Calculated properties

| formula | space group | case | functional | remark | result |
|---|---|---|---|---|---|
| zinc-blende GaAs | No. 216 | As vacancy, net spin 0 μB at charge +1 and 1 μB at charge 0 | r2SCAN | one charge is never the lowest (negative U); such energies were too low in their lab check | Franck-Condon photoionization energy for electron release from charge 0 0.66 eV; photon energy of vertical emission on hole capture at charge 0, if radiative 0.29 eV |
| Nb4N3 | No. 139 | Cu interstitial | r2SCAN | not checked against measurements | heat of solution of Cu from bulk copper 2.95 eV |